## Cs₃Sr₂PaS₆ (C2/m, monoclinic), at 300 K
r2SCAN+rVV10 results
50% quantile of the κ_L-weighted phonon frequency distribution for a 100 nm grain size: 46 1/cm
90% quantile of the κ_L-weighted phonon frequency distribution for a 100 nm grain size: 139 1/cm